beta-zirconium(IV) molybdate by HSE06 → calculated band gap 4.35 eV
Ag5 Ca2 Ga2 (P4/mmm) by r²SCAN → reflectance (450 nm) 68 %, reflectance (550 nm) 73 %, reflectance (633 nm) 73 %, reflectance (650 nm) 72 %